Task: estimate the DFT-r2SCAN result for V_O with added H near the a-Al2O3/a-InGa3Zn2O8 interface (1.2 Å from interface 1 on the amorphous Al2O3 side) (remark: one site in one model; one charge is only metastable; the same calculation in HSE06 missed its lab check).
Answer: trap energy E_T − E_V for the +1/0 transition, with respect to the a-InGa3Zn2O8 valence band 3.74 eV, trap energy E_T − E_V for the +1/-1 transition, with respect to the a-InGa3Zn2O8 valence band 3.16 eV and trap energy E_T − E_V for the 0/-1 transition, with respect to the a-InGa3Zn2O8 valence band 2.57 eV

Task: estimate the DFT-HSE06 result for an O vacancy with added N near the interface of amorphous HfO2 on amorphous InGa3Zn2O8 (0.2 Å into the amorphous HfO2 from interface 1) (remark: one site in one model; the glass itself may hold the carrier; the passivant doesn't stay bonded at the defect; includes a wider rearrangement of the stack; this method missed its lab check).
Answer: trap energy E_T − E_V for the +4/+3 transition, with respect to the a-InGa3Zn2O8 valence band 1.98 eV